First-principles data

| Compound | Symmetry | Case | Functional | Remark | Result |
|---|---|---|---|---|---|
| gas-phase electron-impact dissociative ionization e + Al(SiCl3)Cl2 → AlCl2⁺ + SiCl3 + 2e | - | - | CCSD(T)//ωB97X-D3(BJ) | not checked against measurements | thermochemical threshold energy at 0 K 10.88 eV |
| a free-standing (01-12) film of 8 cation layers cut from α (corundum, R-3c) Al2O3 | - | indexed on a 4.8 × 4.8 × 13.0 Å cell, 2×2 cell, bare, doped with 1 Y for Al per 97 Å² cell, dopants in the outermost cation layer | PBEsol on r2SCAN+rVV10 geometries | not checked against measurements | solution energy (taking up bixbyite Y2O3 and giving off corundum) 0.074 eV per Y; change on doping in the vacuum-level step (face near the dopants minus far face) -0.91 eV |
| α-cristobalite SiO2(101) with 2.4 OSiMe3 and 2.4 OH per nm² | - | C atom (in C4H8O; bonded to 2 H and 2 C; one of 2 alike) of reacted butanal (turned into C5H11O (with CH3 from the slab, on Si)), coverage 0.61 per nm² | r2SCAN ΔSCF on r2SCAN+rVV10 geometries | not checked against measurements; one of several forms of this termination; other products may be lower | core-level C 1s binding-energy shift (relative to C bonded to 2 H and 2 C in gaseous butanal, 1.52 and 1.52 Å from its heavy neighbours) -1.21 eV; initial-state part of the C 1s shift (relative to C bonded to 2 H and 2 C in gaseous butanal, 1.52 and 1.52 Å from its heavy neighbours) -0.47 eV; final-state (screening) part of the C 1s shift (relative to C bonded to 2 H and 2 C in gaseous butanal, 1.52 and 1.52 Å from its heavy neighbours) -0.74 eV |
| amorphous InGaZnO<sub>4</sub> cooled from the melt at 270 K/ps | - | In atom (bonded to 5 O; 3.90 Å from the defect) at an O vacancy holding one H (charge +1; as H on metal; the missing O was bonded to 1 In and 2 Ga; nearest metals Ga at 1.8 Å, Ga at 2.0 Å, In at 2.5 Å, In at 3.2 Å and Zn at 3.2 Å) | LAK on r2SCAN geometries | such values missed their lab check, which had only other elements; a learned potential made the glass; includes a lasting rearrangement of the glass | quadrupole coupling C_Q of ¹¹⁵In -254 MHz |
| 3C-SiC | F-43m, #216 | V<sub>C</sub>, 3C polytype, charge state +1, S = 1/2, approximately Cs symmetry | DD-PBE0 on HSE06 geometries | - | net spin on all the C atoms 0.30 electrons; net spin on all the Si atoms 0.70 electrons |
| hydroxylated (-111) face of monoclinic-phase HfO<sub>2</sub> bearing 2.3 terminal and 2.3 bridging OH groups per square nanometer | - | C atom (in C12H14Hf; bonded to 3 H and C; 1.1 Å above the adsorbate-free surface's top heavy atom) of the adsorbed product of the step O-H* + O-Hf(MeCp)2(OMe)* → (O)2Hf(MeCp)2* + MeOH (earlier: Hf(MeCp)2Me(OMe) binds at O-H and loses Me as CH4), surface concentration Γ = 0.76 nm⁻² | HSE06 ΔSCF on r2SCAN+rVV10 geometries | its lab check passed, but had no case like this; the product may have lower forms | core-level C 1s binding energy (from the vacuum level of the adsorbate-free surface, calibrated to one measured line) 290.33 eV |
| gas-phase reaction MoOCl4 + H2 → Mo(O)HCl3 + HCl | - | - | PBE0-D3(BJ) | not checked against measurements | reaction enthalpy at 298 K 43.5 kJ/mol; reaction entropy at 298 K and 1 bar 42 J/(mol K) |
| reaction Ir(acac)* + O* → Ir* + CH3C(O)2CHC(CH3)O* on Ir(111) | - | acac: acetylacetonate | harmonic transition-state theory on r2SCAN+rVV10//rev-vdW-DF2 | the same calculation in rev-vdW-DF2 missed its lab check on barriers; the saddle is only one stage's, and another may be higher; DFT didn't follow the whole path | log10 of the forward rate constant in s⁻¹ (200 °C, per site at unit coverages) -6.3; log10 of the forward rate constant in s⁻¹ (300 °C, per site at unit coverages) -2.8; log10 of the forward rate constant in s⁻¹ (400 °C, per site at unit coverages) -0.3; log10 of the backward rate constant in s⁻¹ (300 °C, per site at unit coverages) 4.4 |
| C | Fd-3m | B on C's site at the coherent twin boundary on (111), charge 0, with its carrier, as in a heavily doped crystal | PBEsol on r2SCAN geometries | not checked against measurements | segregation energy (on the site nearest the fault plane, negative if bound) -0.110 eV |
| the gas-phase reaction Ge(acnac)2 → Ge(acnac) + acnac | - | acnac: 4-methylamino-3-penten-2-onato | PBE0-D3(BJ) | - | Ge-N distance to the leaving ligand in the reactant 2.217 Å; Ge-O distance to the leaving ligand in the reactant 1.931 Å; total Wiberg-Mayer bond order to the leaving ligand 0.98; Bader charge on the leaving ligand in the reactant -0.66 e; electronic dissociation energy to unrelaxed fragments 383 kJ/mol |
| aqueous cleavage of the Si-O bond of Si(OH)2-O in the ring Si(OH)2O(Si(OH)2O)2 (a cluster model of strained SiO2) by OH⁻ | - | 3 additional explicit waters, etchant concentration 1 mol/L, associative mechanism, alternative to the lowest-energy path located | ωB97M-V/SMD//B3LYP-D4 | this method missed its lab check | Gibbs energy barrier at 25 °C (largest rise from the reactants or any minimum reached first) 61.0 kJ/mol |
| beta-Si3N4 | P63/m | Os on Si's site, charge 0 | r²SCAN | such values missed their lab check | initial-state N 1s binding-energy shift from the perfect crystal (one atom 1.9 Å from the defect's centre) 0.79 eV; initial-state N 1s binding-energy shift from the perfect crystal (mean over 2 atoms 2.0 Å from the defect's centre, the lower in value of 2 sorts there) -0.11 eV; initial-state N 1s binding-energy shift from the perfect crystal (one atom 2.0 Å from the defect's centre, the higher in value of 2 sorts there) 0.08 eV; initial-state N 1s binding-energy shift from the perfect crystal (one atom 2.6 Å from the defect's centre) 0.93 eV; initial-state N 1s binding-energy shift from the perfect crystal (mean over 2 atoms 3.3 Å from the defect's centre) 0.17 eV |